DFT results

When CsCl-type LuIr ((001) plane strained biaxially by +1%, remaining dimensions unchanged) is calculated with PET-OMat-S (machine-learned potential), the ΔE vs. the undeformed cell is 3.742 meV atom⁻¹ and the average in-plane stress (tensile positive) is 3.119 GPa.